Simulation summary

Fe2MoNi2 in C2/m; PBE; ΔHf 0.06 eV atom⁻¹
rock-salt titanium nitride in Fm-3m; PBEsol; ΔHf -1.98 eV atom⁻¹ [observed: formation enthalpy -338 kJ/mol (cubic, 298 K)]
CaCO in I4mm; PBEsol; ΔHf -0.73 eV atom⁻¹
Na2Sn5Bi in I4/mmm; WC; ΔHf -0.16 eV atom⁻¹
NaLi6Sc in R-3m; RPBE (remark: doubtful: it includes the strain energy of another functional's geometry); ΔHf 0.14 eV atom⁻¹
Pb3Sn2S5 in C2/m; LAK (remark: doubtful: it includes the strain energy of another functional's geometry); ΔHf -0.58 eV atom⁻¹
Cd2ZnTe3 in I-4m2; PBE+D3 (remark: doubtful: it includes the strain energy of another functional's geometry); ΔHf -0.32 eV atom⁻¹
Ge5Si7 in P3m1; LDA (remark: doubtful: it includes the strain energy of another functional's geometry); ΔHf 0.03 eV atom⁻¹